Simulation summary

formula & case & theory & remark & result \\
\hline
hydroxylated monoclinic HfO2(-111) slab carrying 2.3 terminal OH groups, 2.3 bridging OH groups and 2.3 H2O molecules per square nanometer of surface & surface Hf atom (bonded to 6 O, and to N of the adsorbate; 2.0 Å below the adsorbate-free surface's top heavy atom) beside intact adsorbed aniline, coverage 0.76 per nm² & r²SCAN+rVV10 & - & shortest bond length Hf-O 2.05 Å; longest bond length Hf-O 2.24 Å; bond length Hf-N (to the adsorbate) 2.46 Å \\
initially bare Rh(111), after adsorbing 1.3 N per nm² & reaction N(g) → N(surface), 0.75 nm² cell & rev-vdW-DF2//r²SCAN+rVV10 & r2SCAN+rVV10 missed its lab check; its electronic state is in doubt; r2SCAN+rVV10's magnetism here may be an artefact & mean reaction energy (from zero up to this coverage) -5.65 eV \\
α-cristobalite SiO2(101) surface with 2.4 trimethylsiloxy and 2.4 OH groups per nm² & band of the antisymmetric deformation of CH3 bonded to Si (4 modes per cell) at the reacting site before the step O-H* + SiMe3(NMe2) → O-SiMe3* + HNMe2, 1.6 nm² cell & rev-vdW-DF2 & not checked against measurements; one of several forms of this termination & infrared intensity (per cell, field normal to the surface) 2.9 km/mol \\
V_O near the a-ZrO2/a-SiO2 interface & 4.1 Å into the amorphous SiO2 from interface 2, at a site bonded to 2 Si & TASK & one site in one model; a metastable level in HSE06; the same calculation in HSE06 missed its lab check & transition level above valence band of amorphous ZrO2 (+1/0) 1.14 eV \\